DFT results

formula & symmetry & case & functional & remark & result \\
\hline
NaYO2 & C2/c & neutral Na vacancy (site 2 of 2), 32-atom cell & DFT-LDA & - & theoretical widest gap in the density of states around E$_{F}$ 4.261 eV; theoretical HOMO-LUMO gap 0.000 eV \\
hexagonal Al$_{3}$In$_{2}$PdY$_{3}$ & P-62m, hexagonal & (10-10) face, d$_{slab}$ = 6.2 Å & r2SCAN meta-GGA & - & average distance from each atom to its closest neighbor 2.797 Å; film thickness measured between the outermost atomic centers 4.841 Å; shortest interatomic distance 2.704 Å \\
cubic HfO$_{6}$RaSnSr & F-43m, cubic & Y atom occupying a Ra lattice site, substitution level 1/4 & PET-MAD-S 1.6 (machine-learned potential) & - & substitution energy 0.96 eV \\
Sc5Hf3N8 & R-3m & S substituting for N (next to 3 Hf and 3 Sc), 1 in 16 & DFT (PBEsol) & - & DOS within ~0.4 eV of E$_{F}$ 0.225 states/eV per atom \\
Pt5PbSi & P4/mmm & neutral Pt-on-Si antisite, 28-atom cell & DFT (PBEsol) & - & DOS within ~0.4 eV of E$_{F}$ 0.525 states/eV per atom \\
ZrTa2Al4 & I4/mmm & neutral Zr-on-Al antisite, 28-atom cell, from the pure elements & DFT-LDA & doubtful: it includes the strain energy of another functional's geometry & ΔE$_{f}$ 1.43 eV \\
tetragonal SrTe$_{2}$ & I4/mcm, tetragonal & - & r2SCAN meta-GGA & - & mean atomic volume 35.2 Å³/atom \\
Ca2Ag3In2 & C2/m & (001) surface, 13.1 Å film & r2SCAN meta-GGA & - & DOS within ~0.2 eV of E$_{F}$ 0.456 states/eV per atom \\
monoclinic Cl$_{4}$ErNa & P2/c, monoclinic & (001) face, d$_{slab}$ = 6.8 Å & DFT (PBEsol) & - & specific surface energy 0.29 J m-2 \\
Rb7Au5O2 & Immm & neutral O vacancy, 28-atom cell, from the pure elements & HSE06 hybrid DFT & doubtful: it includes the strain energy of another functional's geometry & ΔE$_{f}$ 3.38 eV \\
orthorhombic La$_{2}$O$_{5}$Sn & Pbam, orthorhombic & P atom occupying an O lattice site (next to 4 La), substitution level 1/20 & DFT (PBEsol) & - & theoretical widest gap in the density of states around E$_{F}$ 0.259 eV; theoretical HOMO-LUMO gap 0.259 eV \\
tetragonal Mg$_{4}$Pt$_{2}$Y & P4$_{2}$/mnm, tetragonal & (001) face, d$_{slab}$ = 11.1 Å & TM & doubtful & DOS within ~0.2 eV of E$_{F}$ 0.533 states/eV per atom \\
monoclinic F$_{2}$H$_{3}$K$_{5}$ & C2/m, monoclinic & (110) face, d$_{slab}$ = 14.6 Å & DFT (PBEsol) & - & specific surface energy 0.43 J m-2 \\
rhombohedral Co$_{3}$V & R-3m, rhombohedral & (0001) face, d$_{slab}$ = 8.0 Å & DFT (PBEsol) & doubtful & specific surface energy 2.92 J m-2 \\
monoclinic NbSe$_{4}$Sn & C2/m, monoclinic & two-dimensional structure, layer count 1 & r2SCAN meta-GGA & - & theoretical band-gap energy 0.00 eV \\
Mg2TiAu3 & P4/mmm & - & PBEsol+DMFT & - & highest long-lived on-site d-electron moment in the paramagnetic (PM) phase 0.648 Bohr magnetons; max. instantaneous d moment 1.752 Bohr magnetons; QP mass enhancement 1.517 \\